Calculated properties

compound & system & theory & remark & result \\
\hline
CHC* dissociation to C2* + H* at the (111) surface of molybdenum & - & harmonic transition-state theory on optB88-vdW//rev-vdW-DF2 & the same calculation in rev-vdW-DF2 missed its lab check on barriers & log10 of the forward rate constant in s⁻¹ (200 °C) 9.1; log10 of the forward rate constant in s⁻¹ (300 °C) 9.8; log10 of the forward rate constant in s⁻¹ (400 °C) 10.3; log10 of the backward rate constant in s⁻¹ (300 °C, per site at unit coverages) 5.9 \\
the reaction Al(N(CH3)2)3Br* → Al(N(CH3)2)3* + Br* on Al/Sc-terminated Al3Sc(111) & - & harmonic transition-state theory on rev-vdW-DF2 & this method missed its lab check on barriers & log10 of the forward rate constant in s⁻¹ (200 °C) 8.8; log10 of the forward rate constant in s⁻¹ (300 °C) 9.9; log10 of the forward rate constant in s⁻¹ (400 °C) 10.6; log10 of the backward rate constant in s⁻¹ (300 °C, per site at unit coverages) 5.4 \\
the reaction SiH3CH2CHCH2* → CH2CHCH2* + SiH3* on Ni-terminated δ-Ni2Si(100) (axes b < a < c) & - & harmonic transition-state theory on optB88-vdW//rev-vdW-DF2 & the same calculation in rev-vdW-DF2 missed its lab check on barriers; the barrier may be too low, as DFT didn't follow the whole path; it probably has a faster way to split & log10 of the forward rate constant in s⁻¹ (200 °C) -0.1; log10 of the forward rate constant in s⁻¹ (300 °C) 2.2; log10 of the forward rate constant in s⁻¹ (400 °C) 3.9; log10 of the backward rate constant in s⁻¹ (300 °C, per site at unit coverages) 0.9; log10 of the reaction probability per collision from the gas (300 °C) 0.0 \\
the reaction CH3CH2C* → CH3CHC* + H* on Si-terminated Mo3Si(110) & - & harmonic transition-state theory on optB88-vdW//rev-vdW-DF2 & the same calculation in rev-vdW-DF2 missed its lab check on barriers & log10 of the forward rate constant in s⁻¹ (200 °C) 7.8; log10 of the forward rate constant in s⁻¹ (300 °C) 8.5; log10 of the forward rate constant in s⁻¹ (400 °C) 9.1; log10 of the backward rate constant in s⁻¹ (300 °C, per site at unit coverages) 10.6 \\
reaction Ru(tmm)(CO)3* + O* → Ru(tmm)(CO)2* + CO2* on Ru(0001) & tmm: trimethylenemethane & harmonic transition-state theory on r2SCAN+rVV10//rev-vdW-DF2 & the same calculation in rev-vdW-DF2 missed its lab check on barriers; only an estimate, as no saddle converged & log10 of the forward rate constant in s⁻¹ (200 °C, per site at unit coverages) -5.0; log10 of the forward rate constant in s⁻¹ (300 °C, per site at unit coverages) -1.9; log10 of the forward rate constant in s⁻¹ (400 °C, per site at unit coverages) 0.2; log10 of the backward rate constant in s⁻¹ (300 °C, per site at unit coverages) 4.0 \\
the reaction CHCHCHCHCHC* → CHCHCHCHC* + CH* on Al-terminated γ-TiAl(110) & - & harmonic transition-state theory on rev-vdW-DF2 & this method missed its lab check on barriers & log10 of the forward rate constant in s⁻¹ (200 °C) 6.7; log10 of the forward rate constant in s⁻¹ (300 °C) 7.8; log10 of the forward rate constant in s⁻¹ (400 °C) 8.6; log10 of the backward rate constant in s⁻¹ (300 °C, per site at unit coverages) -0.5 \\
elementary step CH$_{2}$N* → CH$_{2}$* + N* on the Si-terminated (210) surface of TiSi (cell with b < c < a) & - & harmonic transition-state theory on r2SCAN+rVV10//rev-vdW-DF2 & the same calculation in rev-vdW-DF2 missed its lab check on barriers & log10 of the forward rate constant in s⁻¹ (200 °C) -3.9; log10 of the forward rate constant in s⁻¹ (300 °C) -0.9; log10 of the forward rate constant in s⁻¹ (400 °C) 1.3; log10 of the backward rate constant in s⁻¹ (300 °C, per site at unit coverages) -5.7 \\
CNH(ads) → NH(ads) + C(ads) on W(110) & - & harmonic transition-state theory on RPBE//rev-vdW-DF2 & - & log10 of the forward rate constant in s⁻¹ (200 °C) 3.5; log10 of the forward rate constant in s⁻¹ (300 °C) 5.2; log10 of the forward rate constant in s⁻¹ (400 °C) 6.4; log10 of the backward rate constant in s⁻¹ (300 °C, per site at unit coverages) -4.9 \\
the reaction CH3N* → CH3* + N* on Al-terminated θ-CuAl2(001) & - & harmonic transition-state theory on rev-vdW-DF2 & this method missed its lab check on barriers & log10 of the forward rate constant in s⁻¹ (200 °C) -4.1; log10 of the forward rate constant in s⁻¹ (300 °C) -1.0; log10 of the forward rate constant in s⁻¹ (400 °C) 1.2; log10 of the backward rate constant in s⁻¹ (300 °C, per site at unit coverages) -3.5 \\
CH$_{3}$N(C)CHCH(O)N(CH)CH$_{3}$* dissociation to CH$_{3}$N(C)CH(O)CHN(C)CH$_{3}$* + H* at the (0001) surface of cobalt & - & harmonic transition-state theory on RPBE//rev-vdW-DF2 & - & log10 of the forward rate constant in s⁻¹ (200 °C) 11.2; log10 of the forward rate constant in s⁻¹ (300 °C) 11.6; log10 of the forward rate constant in s⁻¹ (400 °C) 11.9; log10 of the backward rate constant in s⁻¹ (300 °C, per site at unit coverages) 5.6 \\
reaction Mo(N(CH3)2)(NH2)* → Mo(N(CH3)2)* + NH2* on Mo/N-terminated β-Mo2N(001) & - & harmonic transition-state theory on optB88-vdW//rev-vdW-DF2 & the same calculation in rev-vdW-DF2 missed its lab check on barriers & log10 of the forward rate constant in s⁻¹ (200 °C) 1.8; log10 of the forward rate constant in s⁻¹ (300 °C) 3.8; log10 of the forward rate constant in s⁻¹ (400 °C) 5.1; log10 of the backward rate constant in s⁻¹ (300 °C, per site at unit coverages) 11.6 \\
CH$_{2}$CH* dissociation to CH$_{2}$C* + H* at the (111) surface of copper & - & harmonic transition-state theory on RPBE//rev-vdW-DF2 & - & log10 of the forward rate constant in s⁻¹ (200 °C) 3.6; log10 of the forward rate constant in s⁻¹ (300 °C) 5.2; log10 of the forward rate constant in s⁻¹ (400 °C) 6.4; log10 of the backward rate constant in s⁻¹ (300 °C, per site at unit coverages) 6.9 \\
the reaction PF* → F* + P* on Al/Ni-terminated NiAl(110) & - & harmonic transition-state theory on optB88-vdW//rev-vdW-DF2 & the same calculation in rev-vdW-DF2 missed its lab check on barriers; the saddle is mainly another motion than the bond's breaking & log10 of the forward rate constant in s⁻¹ (200 °C) 7.4; log10 of the forward rate constant in s⁻¹ (300 °C) 8.4; log10 of the forward rate constant in s⁻¹ (400 °C) 9.0; log10 of the backward rate constant in s⁻¹ (300 °C, per site at unit coverages) 0.8 \\
cyclo[CCCHCHCHCH](a) → cyclo[CCCCHCHCH](a) + H(a) step on a RuAl(100) slab with Al termination & - & harmonic transition-state theory on optB88-vdW//rev-vdW-DF2 & the same calculation in rev-vdW-DF2 missed its lab check on barriers & log10 of the forward rate constant in s⁻¹ (200 °C) -4.8; log10 of the forward rate constant in s⁻¹ (300 °C) -1.8; log10 of the forward rate constant in s⁻¹ (400 °C) 0.4; log10 of the backward rate constant in s⁻¹ (300 °C, per site at unit coverages) 3.0 \\
CH$_{3}$C(a) → CH$_{2}$C(a) + H(a) on the (110) face of CsCl-prototype RuSi terminated by both Ru and Si & - & harmonic transition-state theory on r2SCAN+rVV10//rev-vdW-DF2 & the same calculation in rev-vdW-DF2 missed its lab check on barriers & log10 of the forward rate constant in s⁻¹ (200 °C) 9.2; log10 of the forward rate constant in s⁻¹ (300 °C) 9.8; log10 of the forward rate constant in s⁻¹ (400 °C) 10.2; log10 of the backward rate constant in s⁻¹ (300 °C, per site at unit coverages) 9.1 \\
Rh(CH$_{3}$)(PF$_{3}$)$_{2}$* + H* → Rh(PF$_{3}$)$_{2}$* + CH$_{4}$* on Rh(111) & - & harmonic transition-state theory on optB88-vdW//rev-vdW-DF2 & the same calculation in rev-vdW-DF2 missed its lab check on barriers & log10 of the forward rate constant in s⁻¹ (200 °C, per site at unit coverages) 6.5; log10 of the forward rate constant in s⁻¹ (300 °C, per site at unit coverages) 7.7; log10 of the forward rate constant in s⁻¹ (400 °C, per site at unit coverages) 8.5; log10 of the backward rate constant in s⁻¹ (300 °C, per site at unit coverages) 4.7 \\